Compound; Space group; System; Functional; Remark; Result
TaAlCo₄; No. 216; on the lattice of TaNiCo4; DFT (PBEsol); without LO-TO splitting; highest Γ-point phonon frequency 437 1/cm
Ti₄CuInN₂; No. 187; -; DFT (LDA); -; formation energy per atom -1.2 eV per atom